Q: What does PBEsol give for a neutral Pd-on-Al antisite in Y3PdNiCuAl3 (P3) (27-atom cell)?
A: The DOS near EF (about ±0.4 eV) is 0.686 states/eV per atom.